DFT results

tetragonal BaSr2CaPt [P4/mmm, tetragonal]; r2SCAN meta-GGA; incompressibility: 24 GPa
orthorhombic ScZrCu6 [Pmm2, orthorhombic]; r2SCAN meta-GGA; incompressibility: 132 GPa
tetragonal SrHfPt2 [P4/mmm, tetragonal]; r2SCAN meta-GGA; incompressibility: 101 GPa
tetragonal Mo3NiRh4 [I4/mmm, tetragonal]; r2SCAN meta-GGA; incompressibility: 281 GPa
orthorhombic Ti5MoMn6 [Immm, orthorhombic]; r2SCAN meta-GGA; incompressibility: 139 GPa
tetragonal BaRhZn2Ga [P4/mmm, tetragonal]; r2SCAN meta-GGA; incompressibility: 72 GPa
hexagonal Ir7Sn4B3 [P6_3/m, hexagonal]; r2SCAN meta-GGA; incompressibility: 215 GPa
monoclinic Nb2SiTe4 [P2/m, monoclinic]; r²SCAN+rVV10; incompressibility: 40 GPa
orthorhombic MgCl2·H2O [Pnma, orthorhombic]; r²SCAN+rVV10; incompressibility: 28 GPa
rhombohedral SrLa2Zn9 [R-3m, rhombohedral]; r2SCAN meta-GGA; incompressibility: 62 GPa
rhombohedral BaMn(CO3)2 [R-3, rhombohedral]; r²SCAN+U; incompressibility: 73 GPa
orthorhombic Sc2MgAl5 [Amm2, orthorhombic]; r2SCAN meta-GGA; incompressibility: 82 GPa